DFT-PBE predicts that LaPdInO4 (I4mm) has a unit-cell edge length a of 3.996 Å, a lattice constant c of 12.14 Å, a ρ of 7.264 g/cm³, a mean distance to the closest neighbouring atom of 2.170 Å, a shortest In–neighbor distance in the first coordination shell of 2.245 Å and a maximum first-shell bond length around indium of 2.245 Å.
DFT-PBEsol predicts that monoclinic Co6Pd intermetallic (C2/m, monoclinic) (-2% biaxial strain in the (100) plane) has a unit-cell edge length a of 8.064 Å, a cell length b of 3.465 Å, a lattice constant c of 5.480 Å, a ρ of 10.05 g/cm³, a mean distance to the closest neighbouring atom of 2.396 Å and a shortest Pd–neighbor distance in the first coordination shell of 2.508 Å.
DFT-r2SCAN predicts that NbTi2Si2Ge (P2/m) (+1.5% biaxial strain in the (001) plane) has a unit-cell edge length a of 2.995 Å, a cell length b of 3.767 Å, a lattice constant c of 8.440 Å, a ρ of 5.564 g/cm³, a mean distance to the closest neighbouring atom of 2.590 Å and a shortest Si–neighbor distance in the first coordination shell of 2.568 Å.
DFT-PBEsol predicts that rhombohedral Al8AsP3Sb4 (R3m, rhombohedral) has a unit-cell edge length a of 8.252 Å, a lattice constant c of 20.32 Å, a ρ of 3.619 g/cm³, a mean distance to the closest neighbouring atom of 2.461 Å, a shortest P–neighbor distance in the first coordination shell of 2.380 Å and a maximum first-shell bond length around phosphorus of 2.479 Å.
PBE+D3(BJ) gives hexagonal ReSSe (P63mc, hexagonal) (at 1 GPa) a unit-cell edge length a of 3.119 Å, a lattice constant c of 12.50 Å, a ρ of 9.374 g/cm³, a mean distance to the closest neighbouring atom of 2.435 Å, a shortest Se–neighbor distance in the first coordination shell of 2.577 Å and a maximum first-shell bond length around selenium of 2.577 Å.
DFT-PBEsol predicts that GeSi5N8 (Pm) has a unit-cell edge length a of 7.700 Å, a cell length b of 2.948 Å, a lattice constant c of 7.729 Å, a ρ of 3.545 g/cm³, a mean distance to the closest neighbouring atom of 1.747 Å and a cell angle beta (conventional cell) of 119.8 degrees.
DFT-r2SCAN predicts that rhombohedral vanadium niobium tantalum carbide V2Nb3Ta2C7 (R3m, rhombohedral) (-2% uniaxial strain along [0001]) has a unit-cell edge length a of 3.134 Å, a lattice constant c of 51.83 Å, a ρ of 9.339 g/cm³, a mean distance to the closest neighbouring atom of 2.173 Å, a shortest Nb–neighbor distance in the first coordination shell of 2.194 Å and a maximum first-shell bond length around niobium of 2.247 Å.
DFT-PBE gives triclinic manganese iron silicide Mn2FeSi12 (P-1, triclinic) a unit-cell edge length a of 5.615 Å, a cell length b of 6.078 Å and a lattice constant c of 14.39 Å.